Computed values

formula & system & method & remark & result \\
\hline
hydrogen-terminated germanium (110) with one Ge-H bond per top-layer atom & etch step (*Ge)(*GeH)2Ge(OH) + H2O(g) + H2O(g) → (*Ge)(*GeH)Ge(OH)2 + *GeH2 + H2O(g) (H2O breaking the Ge-Ge chain bond, with a second H2O as the proton's relay), simulation cell of 1.36 nm² & r²SCAN+rVV10 & - & zero-point correction to the activation barrier (from the adsorbed state) -0.16 eV; zero-point correction to the transition-state energy (relative to the separated reactants) 0.04 eV; zero-point correction to the co-adsorption energy of both molecules before reaction 0.20 eV; zero-point correction to the reaction energy (from the separated reactants to the separated products) 0.01 eV \\
SiO$_2$(101) (α-cristobalite, 4.9 single silanols/nm²) & reaction O-H* + SiH3(NEt2) → O-SiH3* + HNEt2 (first ligand exchange), in-plane supercell area of 1.63 nm² & r²SCAN+rVV10 & - & zero-point correction to the activation barrier (from the adsorbed state) 0.07 eV; zero-point correction to the transition-state energy (relative to the separated reactants) 0.07 eV; zero-point correction to the adsorption energy before reaction 0.00 eV; zero-point correction to the reaction energy (from the separated reactants to the separated products) 0.03 eV \\
bare β-Si3N4(0001) & reaction ZrCl4 → ZrCl3* + Cl* (dissociative adsorption), in-plane supercell area of 1.50 nm² & r²SCAN+rVV10 & other bonds change too & zero-point correction to the activation barrier (from the adsorbed state) -0.05 eV; zero-point correction to the transition-state energy (relative to the separated reactants) 0.03 eV; zero-point correction to the reaction energy (from the separated reactants to the product) 0.05 eV \\
hydroxylated monoclinic HfO$_2$(-111), with 2.3 terminal OH and 2.3 bridging OH per nm² & reaction O-BCl2* + H2O → O-BCl(OH)* + HCl (co-reactant's ligand exchange; following O-H* + BCl3 → O-BCl2* + HCl; the grafted B is bonded to two O of the surface), in-plane supercell area of 1.31 nm² & r²SCAN+rVV10 & the reference surface relaxed to a lower form & zero-point correction to the activation barrier (from the adsorbed state) -0.04 eV; zero-point correction to the transition-state energy (relative to the separated reactants) 0.08 eV; zero-point correction to the adsorption energy before reaction 0.12 eV \\